Computed values

rhombohedral CsICl₂(011̄2)/cubic ZnS(110) by r2SCAN+rVV10 with HSE06 band edges => band offset VBM(CsICl₂) − VBM(ZnS) -0.577 eV, band offset CBM(CsICl₂) − CBM(ZnS) -0.775 eV
Al₀.₁₂₅In₀.₈₇₅As/In₀.₄₃₇₅Ga₀.₅₆₂₅As₀.₃₁₂₅Sb₀.₆₈₇₅ heterojunction, coherently strained to (001)-oriented InAs₀.₈₁₂₅Sb₀.₁₈₇₅ by HSE06 with spin–orbit coupling => band offset CBM(In₀.₄₃₇₅Ga₀.₅₆₂₅As₀.₃₁₂₅Sb₀.₆₈₇₅) − CBM(In₀.₈₇₅Al₀.₁₂₅As) 0.316 eV, band offset VBM(In₀.₈₇₅Al₀.₁₂₅As) − VBM(In₀.₄₃₇₅Ga₀.₅₆₂₅As₀.₃₁₂₅Sb₀.₆₈₇₅) -0.445 eV, calculated band gap of Al0.125In0.875As 0.342 eV, calculated band gap of In₀.₄₃₇₅Ga₀.₅₆₂₅As₀.₃₁₂₅Sb₀.₆₈₇₅ 0.213 eV